K3Be4(P3O10)(PO4)2 (P2_12_12) by r2SCAN+rVV10 -> mass density 2.41 g cm⁻³, E_compound − E_competing phases 35 meV atom⁻¹, cohesive energy of the solid 5.57 eV/atom
TcRhSi2 (P2_1) by r2SCAN meta-GGA -> mass density 8.03 g cm⁻³, cohesive energy of the solid 5.91 eV/atom, density of states at the Fermi energy 0.172 per eV per atom
ThBC (Cmcm) by GGA-PBE -> mass density 9.68 g cm⁻³, E_compound − E_competing phases 39 meV atom⁻¹, cohesive energy of the solid 7.23 eV/atom, density of states at the Fermi energy 0.66 per eV per atom; vs experimental value: ThBC (P4122): density 9.47 g/cm³ (from unit cell)
LaNiAsH2 (P-6m2) by r2SCAN meta-GGA -> mass density 6.83 g cm⁻³, E_compound − E_competing phases 20 meV atom⁻¹, cohesive energy of the solid 4.01 eV/atom, density of states at the Fermi energy 0.14 per eV per atom
Co2TcO6 (P-31m) by r2SCAN meta-GGA -> mass density 6.37 g cm⁻³, E_compound − E_competing phases 50 meV atom⁻¹, cohesive energy of the solid 5.01 eV/atom, density of states at the Fermi energy 0.36 per eV per atom
NaPF6 (P6_3) by r2SCAN+rVV10 -> mass density 2.49 g cm⁻³, E_compound − E_competing phases 27 meV atom⁻¹, cohesive energy of the solid 4.22 eV/atom; vs experimental value: NaPF6 (Fm-3m): density 2.369 g/cm³ (298 K)
RbAg3Nb4O12 (Cm) by r2SCAN meta-GGA -> mass density 5.25 g cm⁻³, E_compound − E_competing phases 20 meV atom⁻¹, cohesive energy of the solid 5.70 eV/atom
SrCu2GeSe4 (Ama2) by r2SCAN meta-GGA -> mass density 5.24 g cm⁻³, E_compound − E_competing phases 12 meV atom⁻¹, cohesive energy of the solid 3.76 eV/atom; vs experimental value: density 5.279 g/cm³ (orthorhombic, single crystal, from X-ray cell)
Pd2ZnAl (Fm-3m) by r2SCAN meta-GGA -> mass density 9.02 g cm⁻³, E_compound − E_competing phases 12 meV atom⁻¹, cohesive energy of the solid 4.06 eV/atom, density of states at the Fermi energy 0.34 per eV per atom
Ca(OH)F (P2_13) by r2SCAN meta-GGA -> mass density 2.75 g cm⁻³, E_compound − E_competing phases 31 meV atom⁻¹, cohesive energy of the solid 4.86 eV/atom
IrOF4 (I4/m) by r2SCAN+D4 -> mass density 6.14 g cm⁻³
Cd2SiS4 (I-42m) by r2SCAN+rVV10 -> mass density 3.73 g cm⁻³, E_compound − E_competing phases 7 meV atom⁻¹, cohesive energy of the solid 3.61 eV/atom
MgNiAl2 (Cmcm) by r2SCAN meta-GGA -> mass density 3.66 g cm⁻³, E_compound − E_competing phases 39 meV atom⁻¹, cohesive energy of the solid 3.76 eV/atom, density of states at the Fermi energy 0.33 per eV per atom
LiAuBi (F-43m) by r2SCAN meta-GGA -> mass density 9.82 g cm⁻³, E_compound − E_competing phases -33 meV atom⁻¹, density of states at the Fermi energy 0.37 per eV per atom
GeSb2O5 (C2/c) by GGA-PBEsol -> mass density 4.62 g cm⁻³
YOI (P4/nmm) by r2SCAN+rVV10 -> mass density 5.44 g cm⁻³, E_compound − E_competing phases -121 meV atom⁻¹, cohesive energy of the solid 5.93 eV/atom
PtSe (P4_2/mmc) by r2SCAN meta-GGA -> mass density 10.51 g cm⁻³, E_compound − E_competing phases 17 meV atom⁻¹, cohesive energy of the solid 4.48 eV/atom
LiZrTe2 (P-3m1) by r2SCAN meta-GGA -> mass density 5.83 g cm⁻³, cohesive energy of the solid 4.07 eV/atom, density of states at the Fermi energy 0.50 per eV per atom
Tl2TeCl6 (Fm-3m) by r2SCAN+rVV10 -> mass density 4.97 g cm⁻³, E_compound − E_competing phases -45 meV atom⁻¹, cohesive energy of the solid 2.71 eV/atom
Ca2Pd4P3 (I-4m2) by r2SCAN meta-GGA -> mass density 6.17 g cm⁻³, E_compound − E_competing phases -12 meV atom⁻¹, cohesive energy of the solid 4.39 eV/atom, density of states at the Fermi energy 0.35 per eV per atom
MgPbSn (R3m) by r2SCAN meta-GGA -> mass density 6.68 g cm⁻³, cohesive energy of the solid 2.62 eV/atom, density of states at the Fermi energy 0.204 per eV per atom
Hf2Ni2AlSb (P-4m2) by r2SCAN meta-GGA -> mass density 9.63 g cm⁻³, cohesive energy of the solid 5.34 eV/atom, density of states at the Fermi energy 0.138 per eV per atom
LaZnGa3 (I-4m2) by r2SCAN meta-GGA -> mass density 6.93 g cm⁻³, E_compound − E_competing phases -8 meV atom⁻¹, cohesive energy of the solid 3.37 eV/atom, density of states at the Fermi energy 0.21 per eV per atom
LiBiTe2 (R-3m) by rev-vdW-DF2 -> mass density 6.67 g cm⁻³, E_compound − E_competing phases 4 meV atom⁻¹